DFT results

| formula | space group | system | functional | remark | result |
|---|---|---|---|---|---|
| V<sub>5</sub>Co | Cmmm | +1.5% (001) biaxial strain | r2SCAN | - | lattice constant a 2.992 Å; lattice constant b 12.53 Å; lattice constant c 4.077 Å; density 6.816 g/cm³; mean distance to the nearest neighbour 2.529 Å; shortest distance from Co to its first shell of neighbours 2.529 Å |
| Ti2S | P63/mmc | on the lattice of Ti2Se | r2SCAN | - | mean distance to the nearest neighbour 2.538 Å; mean distance from the S site to its 6 nearest neighbours 2.538 Å |
| RbSeO2F | P21/m | +1.6% biaxial strain in the (001) plane, other dimensions held | r²SCAN+rVV10 | - | calculated band gap 4.17 eV |
| NbAu<sub>2</sub>Co | P4/mmm | - | HSE06 | doubtful: the cell isn't fully relaxed | formation energy 0.09 eV per atom |